Calculated properties

| formula | symmetry | case | experimental value | method | ΔEf [eV atom⁻¹] |
|---|---|---|---|---|---|
| orthorhombic NbHfSi4 | Amm2, no. 38 | - | - | r²SCAN | -0.46 |
| K2Te3 | Pnma | - | - | r²SCAN+rVV10 | -0.86 |
| Dy2CdS4 | Fd-3m | - | - | r²SCAN+rVV10 | -1.95 |
| rhombohedral DyLi2KI6 | R3, no. 146 | - | - | r²SCAN+rVV10 | -1.50 |
| tetragonal In2Ni2La | I4/mmm, no. 139 | - | - | r²SCAN | -0.31 |
| W2BeB2 | Cmmm | - | - | r²SCAN | -0.25 |
| monoclinic WHgO4 | C2/c, no. 15 | - | formation enthalpy = -937 kJ/mol (298 K) | PBE | -1.55 |
| monoclinic BiLuSe3 | C2/m, no. 12 | - | - | r²SCAN+rVV10 | -1.21 |
| monoclinic Au5Ho2 | C2/m, no. 12 | - | - | PBE | -0.75 |
| orthorhombic AuAgS | Pbcm, no. 57 | - | - | PBEsol | -0.04 |
| hexagonal InPdLu | P-62m, no. 189 | - | - | r²SCAN | -0.86 |
| orthorhombic Eu(OH)2·H2O | Pmc21, no. 26 | - | - | PBE | -1.50 |
| tetragonal CuEuOSe | P4/nmm, no. 129 | - | - | r²SCAN | -1.85 |
| tetragonal OsTl2Cl6 | I4/mmm, no. 139 | - | - | r²SCAN+rVV10 | -1.00 |
| vysotskite (PdS) | P42/m | - | formation enthalpy = -75 kJ/mol | PBE | -0.38 |
| tetragonal FeClF2 | P4212, no. 90 | - | - | r²SCAN+rVV10 | -2.09 |
| Cr2VO6 | Fdd2 | - | - | r²SCAN+U | -2.24 |
| ThIrC6 | Fmmm | no spin | - | r²SCAN+rVV10 | -0.18 |
| NaMn2AlO6 | R3 | - | - | r²SCAN | -2.25 |
| trigonal Ta3HgTe6 | P-3m1, no. 164 | - | - | r²SCAN+rVV10 | -0.33 |
| rhombohedral TaLa2NaO6 | R-3, no. 148 | - | - | r²SCANh | -3.33 |
| trigonal NiBaTeO6 | P312, no. 149 | - | - | r²SCAN+U | -1.64 |
| orthorhombic Co2VCa2Ge5 | Ibam, no. 72 | - | - | r²SCAN | -0.38 |
| orthorhombic VCa2O4 | Cmce, no. 64 | - | - | r²SCAN+U | -3.03 |
| trigonal Ge | P-3m1, no. 164 | - | - | r²SCAN | 0.13 |
| tetragonal MnCuLiS2 | P-4m2, no. 115 | - | - | PBE | -0.71 |
| ScHfRh6Be | F-43m | - | - | r²SCAN | -0.71 |
| ScMgNi | Cmcm | - | - | r²SCAN | -0.31 |
| orthorhombic V2Mn2O7 | Fdd2, no. 43 | - | - | r²SCAN | -2.40 |
| PtRuSiS3 | P21 | - | - | r²SCAN | -0.62 |
| trigonal Cr2S3 | - | - | Cr2S3 (phase not stated): formation enthalpy = -432.3 kJ/mol (298.15 K) | r²SCAN+rVV10 | -1.06 |
| rocksalt RbF | Fm-3m, no. 225 | - | formation enthalpy = -133 kcal/mol, or -2.88 eV/atom (298 K) | PBE | -2.65 |